Simulation summary

We ran r2SCAN with HSE06 band edges on aluminum-site copper in CuAu-ordered Ga0.5Al0.5As (space group P-4m2) (ordered phase of the alloy, optimal growth conditions for incorporation, chemical potentials of 0 eV (Cu) and -1.24 eV (Al) relative to their elemental references) (remark: not checked against measurements) and found that its formation energy with Fermi level at valence band top (charge 0) is 1.64 eV, its formation energy with Fermi level at valence band top (charge -1) is 1.76 eV, its formation energy with Fermi level at valence band top (charge -2) is 2.79 eV and its formation energy with Fermi level in mid gap is 0.84 eV.
When oxygen-site phosphorus in wurtzite BeO (space group P63mc) (growth conditions chosen to minimise the dopant's formation energy, chemical potentials of -0.48 eV (P) and -5.72 eV (O) referenced to the elements) is calculated with r2SCAN with HSE06 band edges (remark: an unsure finite-size correction; not checked against measurements), the formation energy with Fermi level at valence band top (charge +5) is -7.29 eV, the formation energy with Fermi level at valence band top (charge +4) is -4.10 eV and the formation energy with Fermi level at valence band top (charge +3) is -2.13 eV.
When molybdenum-site lanthanum in 2H-MoS2 (growth conditions chosen to minimise the dopant's formation energy, chemical potentials of -5.71 eV (La) and -2.15 eV (Mo) referenced to the elements) is calculated with r2SCAN+rVV10 with HSE06 band edges (remark: not checked against measurements), the formation energy with Fermi level at valence band top (charge -3) is 8.40 eV.
When silicon-site erbium in α-Si3N4 (space group P31c) (6c site, 4 N neighbors, mean distance 1.74 Å, chemical potentials giving the lowest formation energy: Δμ(Er) = -3.09 eV, Δμ(Si) = -1.6 eV (elemental references)) is calculated with r2SCAN with HSE06 band edges (remark: not converged with the cell's size; the defect may not keep this charge in a larger cell; the guest's 4f shell is frozen; not checked against measurements), the formation energy with Fermi level at valence band top (charge +2) is 3.40 eV.
When cadmium-site molybdenum in hexagonal CdS (growth conditions chosen to minimise the dopant's formation energy, chemical potentials of 0 eV (Mo) and -0.05 eV (Cd) referenced to the elements) is calculated with r2SCAN+rVV10 with HSE06 band edges (remark: an unsure finite-size correction; not checked against measurements), the formation energy with Fermi level at valence band top (charge +4) is 0.07 eV and the formation energy with Fermi level at valence band top (charge +3) is -0.34 eV.
We ran r2SCAN with HSE06 band edges on interstitial silicon in β-Ga2O3 (space group C2/m) (optimal growth conditions for doping, Si at -2.33 eV on a chemical-potential scale where the pure element is 0) (remark: a lower state may be missing; an unsure finite-size correction; not checked against measurements) and found that its formation energy with Fermi level at valence band top (charge +4) is -8.31 eV and its formation energy with Fermi level in mid gap is 0.08 eV.
When germanium-site calcium in ordered Ge0.25Si0.75 (space group P-4m2) (ordered phase of the alloy, optimal growth conditions for incorporation, chemical potentials of -1.65 eV (Ca) and 0 eV (Ge) relative to their elemental references) is calculated with r2SCAN with HSE06 band edges (remark: not converged with the cell's size; not checked against measurements), the formation energy with Fermi level at valence band top (charge +1) is 4.40 eV, the formation energy with Fermi level at valence band top (charge -1) is 5.08 eV and the formation energy with Fermi level at valence band top (charge -2) is 5.91 eV.
We ran r2SCAN+rVV10 with HSE06 band edges on tungsten-site hafnium in 2H-WS2 (growth conditions chosen to minimise the dopant's formation energy, chemical potentials of -2.67 eV (Hf) and 0 eV (W) referenced to the elements) (remark: the defect may not keep this charge in a larger cell; not checked against measurements) and found that its formation energy with Fermi level at valence band top (charge +1) is 2.38 eV.
When interstitial titanium in B20 RuSi (optimal growth conditions for doping, Ti at -1.73 eV on a chemical-potential scale where the pure element is 0) is calculated with r2SCAN with HSE06 band edges + a hydrogenic model with r2SCAN's band mass (remark: an unsure finite-size correction; a lower state may be missing; not checked against measurements), the formation energy with Fermi level at valence band top (charge +1) is 5.92 eV and the formation energy with Fermi level at valence band top (charge 0) is 6.65 eV.
We ran HSE06 on gallium-site ruthenium in ordered Ga0.125Al0.875N (space group Cm) (ordered alloy, chemical potentials referenced to the elemental phases) (remark: a hybrid suits this metal reservoir poorly; not checked against measurements) and found that its formation energy with Fermi level at valence band top (charge -2) is 12.15 eV.
We ran r2SCAN with HSE06 band edges on carbon-site vanadium in β-SiC (growth conditions chosen to minimise the dopant's formation energy, chemical potentials of -1.01 eV (V) and -0.4 eV (C) referenced to the elements) (remark: an unsure finite-size correction; not checked against measurements) and found that its formation energy with Fermi level at valence band top (charge +3) is 3.50 eV.
When boron-site lithium in h-BN (growth conditions chosen to minimise the dopant's formation energy, chemical potentials of -0.68 eV (Li) and -1.77 eV (B) referenced to the elements) is calculated with r2SCAN+rVV10 with HSE06 band edges (remark: not converged with the cell's size; an unsure finite-size correction; not checked against measurements), the formation energy with Fermi level at valence band top (charge -2) is 11.44 eV.
We ran r2SCAN with HSE06 band edges + a polaron self-interaction correction on germanium-site tin in hexagonal GeO2 (growth conditions chosen to minimise the dopant's formation energy, chemical potentials of -0.33 eV (Sn) and 0 eV (Ge) referenced to the elements) (remark: not checked against measurements) and found that its formation energy with Fermi level at valence band top (charge +1) is 0.28 eV.
We ran r2SCAN with HSE06 band edges on interstitial argon in diamond cubic Si (optimal growth conditions for doping, Ar at 0 eV on a chemical-potential scale where the pure element is 0) (remark: a lower state may be missing; not checked against measurements) and found that its formation energy with Fermi level at valence band top (charge 0) is 6.60 eV and its formation energy with Fermi level in mid gap is 6.60 eV.
We ran r2SCAN with HSE06 band edges on germanium-site palladium in zinc-blende Ge0.5Si0.5 (growth conditions chosen to minimise the dopant's formation energy, chemical potentials of -1.02 eV (Pd) and 0 eV (Ge) referenced to the elements) (remark: the defect may not keep this charge in a larger cell; not checked against measurements) and found that its formation energy with Fermi level at valence band top (charge -3) is 5.58 eV.
We ran r2SCAN with HSE06 band edges on Ga on Dy's site in Dy2O3 (space group Ia-3) (on the 8a site with 6 O neighbours at a mean 2.28 Å, in the growth that favours it most, with chemical potentials relative to the elements of -3.89 eV for Ga and -7.83 eV for Dy) (remark: the guest's 4f shell is frozen; not checked against measurements) and found that its formation energy with Fermi level at valence band top (charge +2) is 0.31 eV, its formation energy with Fermi level at valence band top (charge 0) is 1.36 eV, its formation energy with Fermi level at valence band top (charge -1) is 6.41 eV, its formation energy with Fermi level at valence band top (charge -2) is 10.66 eV and its formation energy with Fermi level in mid gap is 1.36 eV.
We ran r2SCAN+rVV10 with HSE06 band edges on tungsten-site gold in 2H-WSe2 (growth conditions chosen to minimise the dopant's formation energy, chemical potentials of -0.18 eV (Au) and -1.83 eV (W) referenced to the elements) (remark: not checked against measurements) and found that its formation energy with Fermi level at valence band top (charge +1) is 3.47 eV, its formation energy with Fermi level at valence band top (charge 0) is 3.77 eV, its formation energy with Fermi level at valence band top (charge -1) is 4.65 eV, its formation energy with Fermi level at valence band top (charge -2) is 5.89 eV, its formation energy with Fermi level at valence band top (charge -3) is 7.62 eV and its formation energy with Fermi level in mid gap is 3.77 eV.
When yttrium-site lanthanum in rhombohedral YOF (growth conditions chosen to minimise the dopant's formation energy, chemical potentials of 0 eV (La) and -0.19 eV (Y) referenced to the elements) is calculated with r2SCAN with HSE06 band edges (remark: an unsure finite-size correction; not checked against measurements), the formation energy with Fermi level at valence band top (charge +3) is -0.78 eV.